Calculated properties

- diffusion of the Si self-interstitial along the coincidence interface of tetragonal MoSi2(110) with two sheets of graphene, near-coincidence match of 4:13 surface cells, in-plane rotation 13.9°, misfit accommodated by straining graphene 2.1% and 1.8%: rev-vdW-DF2 (remark: the same calculation in r2SCAN missed its lab check; an idealized interface) defect formation energy at the boundary minus that of the same defect in bulk MoSi2 -4.01 eV
- diffusion of the interstitial C along the coincidence interface of tetragonal MoSi2(110) with Ti-terminated TiN(111), 4:9 surface unit cells, twist angle 0.1°, in-plane strain in TiN of 0.9% and 0.6%: RPBE (remark: the same calculation in r2SCAN missed its lab check; an idealized interface) defect formation energy at the boundary minus that of the same defect in bulk MoSi2 -3.31 eV